When the mean line of the regular Si atoms inside the amorphous SiO2 in a stack of a-ZrO2 on a-SiO2 is calculated with PBEsol ΔSCF on HSE06 geometries (remark: one small model of the interface), the core-level Si 2p binding energy (from the valence band maximum of amorphous ZrO2, calibrated to one measured line) is 100.92 eV. When the reaction Pd* + 2 Cl* + Hacac(g) → Pd vacancy + PdCl(acac)(g) + HCl(g) at a top Pd atom (originally bonded to 4 Cl) on α-PdCl2(110) (1.55 nm² cell) is calculated with RPBE//r²SCAN+rVV10 (remark: r2SCAN+rVV10 missed its lab check on which materials etch), the overall reaction energy per atom removed is 2.03 eV. We ran B2GP-PLYP-D3(BJ)//ωB97X-D3(BJ) on the gas-phase dissociative electron attachment e⁻ + SiCp → Si⁻ + Cp (remark: not checked against measurements) and found that its thermochemical threshold energy at 0 K is 1.80 eV. We ran DFT-PBEsol on migration of the B(C)–V(C) pair in cubic titanium carbide (path: the lowest for long-range travel) (remark: a rival form or path lies close; not checked against measurements) and found that its migration volume (positive if pressure raises the barrier) is 4.5 Å³, its slope of the migration barrier with tensile biaxial strain in the (001) plane (minimum over orientations) is -185 meV/%, its slope of the migration barrier with tensile biaxial strain in the (001) plane (maximum over orientations) is -83 meV/%, its slope of the migration barrier with tensile strain under uniaxial stress along [100] (minimum over orientations) is -77 meV/% and its slope of the migration barrier with tensile strain under uniaxial stress along [100] (maximum over orientations) is 6 meV/%. When the homogeneous gas reaction in which WCl6 and BH3 swap ligands to yield WHCl5 and BH2Cl is calculated with PW6B95-D3(BJ)//ωB97X-D3(BJ) (ωB97X-V for some structures) (remark: not checked against measurements; one step's saddle wasn't found in DFT), the transition-state enthalpy at 298 K (relative to the separated reactants, singlet path, step 1 of 2) is 12.6 kJ/mol. We ran ωB97M-V//r²SCAN+rVV10 on Hf(NEt2)4 adsorbed on Si(100)-(2×1), with one OH and one H on each dimer, and every OH on the same side of the row (coverage 0.42 per nm², reacted: HfC16H41N4 (with H from the surface, on O)) (remark: not checked against measurements; other products may be lower) and found that its reactive adsorption energy from the gas (negative if exothermic) is -2.20 eV. We ran ωB97X-D3(BJ) on gaseous TeHF (name: fluorohydridotellurium) and found that its Hirshfeld charge on the Te atom is 0.22 e, its Hirshfeld charge on the H atom is 0.01 e and its Hirshfeld charge on the F atom is -0.23 e. When an O atom (bonded to 2 In and 1 Ga; 3.08 Å from the defect) at interstitial H (charge +1; as a hydroxyl; nearest metals Ga at 2.3 Å, Ga at 2.4 Å, In at 2.6 Å, Ga at 3.0 Å and Ga at 3.0 Å) in amorphous InGaZnO4 (cooled at 3 K/ps) is calculated with HSE06 on r²SCAN geometries (remark: such values missed their lab check; a learned potential made the glass), the quadrupole coupling C_Q of ¹⁷O is 6.27 MHz. We ran RPBE//rev-vdW-DF2 on the reaction Mo(N(CH3)2)2(NH2)* + H* → Mo(N(CH3)2)(NH2)* + HN(CH3)2* on Mo/N-terminated β-Mo2N(001) (remark: the saddle is only one stage's, and another may be higher; DFT didn't follow the whole path) and found that its activation barrier from the separately adsorbed reactants is 1.54 eV. When bis(cyclopentadienyl)dihydridomolybdenum adsorbed on a full inhibitor layer of bis(dimethylamino)dimethylsilane (bound by SiMe2(NMe2)2 + H* → SiC4H12N* + C2H7N; 1.8 per nm²), less one molecule per cell, on amorphous Al2O3 with 7.2 OH per nm² (1.11 nm² cell) is calculated with transition-state theory on r²SCAN+rVV10 (remark: not checked against measurements; one patch of a glass that a learned potential made; the slab has a lower form; with estimated vibrations), the Arrhenius activation energy of molecular desorption (250 °C) is 1.00 eV, the log10 of the prefactor of molecular desorption in s⁻¹ (250 °C) is 17.0, the log10 of the rate constant of molecular desorption in s⁻¹ (150 °C) is 5.1, the log10 of the rate constant of molecular desorption in s⁻¹ (250 °C) is 7.4 and the log10 of the rate constant of molecular desorption in s⁻¹ (350 °C) is 8.9. We ran hybrid DFT (HSE06) on interstitial oxygen in amorphous indium gallium zinc oxide (In:Ga:Zn = 2:1:3) (at a site where it rests at charge 0 as a peroxide ion, with O bonded to Zn at 1.95 Å, Zn at 1.97 Å, Zn at 2.43 Å, and O bonded to Zn at 1.95 Å, In at 2.22 Å) (remark: a learned potential made the glass; not checked against measurements, and a related check on crystals missed; one site in one model) and found that its transition level above valence band (0/-2) is 1.51 eV. We ran r²SCAN-D4//PBE0-D3(BJ) on the gas-phase reaction GaMe2(CF3) → GaMe(CF3) + Me (remark: not checked against measurements) and found that its bond dissociation enthalpy at 298 K is 296.7 kJ/mol. We ran rev-vdW-DF2//r²SCAN+rVV10 on the reaction MoO2Br2 → MoO2Br* + Br* on amorphous HfO2 surface bearing 6.7 OH groups per nm² (1.19 nm² cell) (remark: r2SCAN+rVV10 missed its lab check on barriers; a lower path may exist; one patch of a glass that a learned potential made; other bonds change too; the saddle may be that of another motion) and found that its activation barrier (from the adsorbed state) is 0.52 eV and its transition-state energy (relative to the separated reactants) is -1.04 eV. When the gas-phase protolysis ZnCl2 + HN(CH3)2 → Zn(N(CH3)2)Cl + HCl is calculated with ωB97M-V//ωB97X-D3(BJ), the reaction enthalpy at 298 K is 114.0 kJ/mol, the Gibbs energy of reaction at 100 °C and 1 bar is 114.8 kJ/mol, the Gibbs energy of reaction at 200 °C and 1 bar is 115.2 kJ/mol, the Gibbs energy of reaction at 300 °C and 1 bar is 115.6 kJ/mol and the Gibbs energy of reaction at 400 °C and 1 bar is 115.9 kJ/mol. When Ge (Fd-3m) with Si on 1.56% of the Ge sites (6.8×10²⁰ cm⁻³) (periodic array of neutral dopants, at the undoped r2SCAN lattice, no spin-orbit coupling, conduction band edge taken at L) is calculated with DFT (r2SCAN) (remark: the same calculation in HSE06 missed its lab check; the band edge that is followed isn't the host's outermost in this method), the calculated change in the band gap on doping (between the host-like band edges) is 0.012 eV. We ran hybrid DFT (HSE06) on the (V(N)–H(i)) defect complex in beta-silicon nitride (charge -1, spin 1/2, on the N site with 3 Si at a mean 1.74 Å, about C1 symmetry, nucleus: H with 2 Si at 1.58 to 1.71 Å, part of the defect, 1.58 Å from the atom with the most spin) (remark: this charge is never the stable one) and found that its principal ¹H hyperfine value (smallest in size) is 7.28 MHz, its principal ¹H hyperfine value (middle in size) is 22.2 MHz and its principal ¹H hyperfine value (largest in size) is 34.7 MHz. We ran PBE0-D3(BJ)//ωB97X-D3(BJ) on the gas-phase dissociative electron attachment e⁻ + TaCl3(OEt) → TaCl3⁻ + OEt (remark: not checked against measurements; a ground state's spin is unsure; a structure keeps a stray imaginary mode) and found that its thermochemical threshold energy at 0 K is 3.03 eV. We ran r²SCAN+rVV10 on Si dangling bond with two N and one O back bonds near the Si(001)/Si2N2O interface (3.5 Å into the amorphous Si2N2O from interface 1, total charge 0, reaction: Si-H + HF → Si-F + H2) (remark: one path at one site in one model; not checked against measurements) and found that its forward barrier is 1.42 eV. We ran r²SCAN with HSE06 band edges on Ni(Si) in 4H-silicon carbide (on the 2b site with 4 C neighbours at a mean 1.89 Å) (remark: this method missed its lab check on levels) and found that its zero phonon line (electron capture at charge 0) is 1.87 eV, its relaxation energy (electron capture at charge 0) is 0.27 eV, its mean phonon energy (electron capture at charge 0) is 85 meV, its lower bound on the Huang Rhys factor (electron capture at charge 0) is 3.1, its classical barrier to nonradiative capture (electron capture at charge 0) is 2.42 eV and its emission width at 300 K (electron capture at charge 0) is 0.37 eV. We ran HSE06 on r²SCAN+rVV10 geometries on wurtzite-structure AlN containing 16.7 at.% zinc and 8.33 at.% vanadium relative to total cations (stress-free, one quasi-random Al36Zn8V4N48 cell, lowest unconstrained path found for polarization reversal in 48 formula units) (remark: not checked against measurements) and found that its switching barrier is 85.2 meV per formula unit. When the elementary step CH3CO* → CH2CO* + H* on Zn-covered Ir(111) with 15.5 preadsorbed Zn atoms per nm² (1.03 nm² cell) is calculated with harmonic transition-state theory on RPBE//rev-vdW-DF2, the log10 of the forward rate constant in s⁻¹ (200 °C) is -6.4, the log10 of the forward rate constant in s⁻¹ (300 °C) is -3.1, the log10 of the forward rate constant in s⁻¹ (400 °C) is -0.8 and the log10 of the backward rate constant in s⁻¹ (300 °C, per site at unit coverages) is 8.6. We ran DFT (r2SCAN) on O-deficient orthorhombic Pca2_1 Hf0.5Zr0.5O2 with uncompensated vacancies on 3.12% of the O sites ((111) film at 0% biaxial strain, one quasi-random Hf16Zr16O62 cell, single domain, axis 1 the long one and 3 along the polarization as counted from fluorite) (remark: not checked against measurements) and found that its piezoelectric constant e33 is -1.67 C/m², its piezoelectric constant e31 is -1.62 C/m², its piezoelectric constant e32 is -1.57 C/m², its piezoelectric constant e15 is -0.25 C/m² and its piezoelectric constant e24 is 0.67 C/m². When pseudomorphic 2 ML Pd/W(110) is calculated with r²SCAN+rVV10 (remark: the added element's arrangement is assumed), the work function is 5.30 eV. We ran transition-state theory with Eckart tunneling on r²SCAN-D4//ωB97X-D3(BJ) on the gas-phase reaction H2O + SiF(OSiH3)3 → HF + Si(OH)(OSiH3)3 (second reactant: a molecular model of a fluoride; surface modeled: silica) (remark: not checked against measurements) and found that its log10 of the rate constant in cm³ molecule⁻¹ s⁻¹ (100 °C, high-pressure limit) is -28.2, its log10 of the rate constant in cm³ molecule⁻¹ s⁻¹ (200 °C, high-pressure limit) is -25.2, its log10 of the rate constant in cm³ molecule⁻¹ s⁻¹ (300 °C, high-pressure limit) is -23.2 and its log10 of the rate constant in cm³ molecule⁻¹ s⁻¹ (400 °C, high-pressure limit) is -21.8.